Simulation summary

Ba2MgAg2 (P4/mbm) was studied in hybrid DFT (HSE06), where its near-Fermi-level density of states (DOS, window half-width ≈ 0.4 eV) equals 0.634 states/eV per atom.
Within GAM, a (100)-oriented surface of BiCa4Te2Br (I4/mmm) (9.4 Å slab) is found to have an ionization energy of 3.8 eV.
A Hg-for-In substitution in InIr4Ti3 (P4/mmm) (substituted fraction x = 1/4) was studied in DFT-PBEsol, where its near-Fermi-level density of states (DOS, window half-width ≈ 0.4 eV) equals 0.628 states/eV per atom.
A (100)-oriented surface of AlInAsSb (Pmn21) (10.8 Å slab) was studied in SG4 (remark: doubtful: it includes the strain energy of another functional's geometry), where its surface energy σ equals 0.5 J m-2.